When (dimethylamino)trimethylsilane adsorbed on adsorbate-free amorphous HfO₂ (A = 1.19 nm² per cell) is calculated with r2SCAN+rVV10 (remark: one patch of a glass that a learned potential made), the shortest N–Hf distance between the molecule and the surface (N in the molecule, Hf in the surface) is 2.37 Å, the maximum Si-N bond elongation upon adsorption is 6 % and the total Bader charge of the adsorbed molecule is 0.08 e.